First-principles data

HSE06+D3(BJ) predicts that a vanadium-on-hafnium substitution in Hf₂ZrTiSe₈ (hafnium zirconium titanium selenide) (P2/m) (substitution level 1/6) (remark: doubtful: it includes the strain energy of another functional's geometry) has a ΔE_sub of 2.19 eV.
RS-DDH gives Cs₂ZnSnSe₄ (cesium zinc tin selenide) (I4̄2m) a theoretical energy band gap of 3.16 eV.